Simulation summary

* a-TiO₂ with a surface OH coverage of 4.1 per nm², reaction C5H13O3Si* + H* → C5H14O3Si at a full inhibitor layer of trimethoxy(propyl)silane (bound by Si(nPr)(OMe)3 + H* → SiC5H13O2* + CH4O; 2.0 per nm²), 1.46 nm² cell: transition-state theory on r²SCAN+rVV10 (remark: this method missed its lab check on layers' densities and losses; one patch of a glass that a learned potential made; the loss may only thin the layer; with estimated vibrations) base-10 logarithm of the per-site net rate in s⁻¹ at 150 °C, assuming no competing reactions -11.0, base-10 logarithm of the per-site net rate in s⁻¹ at 250 °C, assuming no competing reactions -5.1, base-10 logarithm of the per-site net rate in s⁻¹ at 350 °C, assuming no competing reactions -1.1, base-10 logarithm of the per-site net rate in s⁻¹ at 450 °C, assuming no competing reactions 1.8